Calculated properties

Compound	System	Functional	Remark	BE(C 1s) relative to E_vac of the surface prior to adsorption (single-line experimental calibration) [eV]
(101) surface of α-cristobalite SiO₂ with a single-silanol density of 4.9 nm⁻²	C atom (in C8H11O2Si; bonded to 2 C and Si) of the adsorbed product of the step O-H* + SiPh(OMe)3 → O-SiPh(OMe)2* + MeOH, adsorbate coverage of 0.61 per nm²	r²SCAN ΔSCF on r²SCAN+rVV10 geometries	its lab check passed, but had no case like this; the product may have lower forms	289.90